DFT results

α-cristobalite SiO₂(101) with a single-silanol density of 4.9 nm⁻², band of the rock of CH3 bonded to N (mixed with the antisymmetric deformation of CH3 bonded to N; Si-N stretch of N bonded to two C and Si; the highest in wavenumber of 4 such; one mode per cell) at the reacting site after the step Hf-O-H* + SiH(NMe2)3 → Hf-O-SiH(NMe2)2* + HNMe2 (earlier: HfCl4 binds at O-H and loses Cl as HCl, then H2O replaces the grafted group's Cl with OH, releasing HCl (three times)), in-plane cell area of 1.6 nm² / r²SCAN+rVV10 (remark: the product may have lower forms) / assigned motion's contribution to the vibrational band: 45 %